First-principles data

With HSE06, of the electrons alone, at long wavelengths, we obtain for ScMo2O6 (P2_1/c) a birefringence of 0.362 and a refractive index of 2.773.
Calculations on La4Se7S (P1) with r2SCAN+rVV10 yield a density of 6.18 g/cm³, an energy above competing phases of 4 meV/atom and a cohesive energy of 5.30 eV/atom.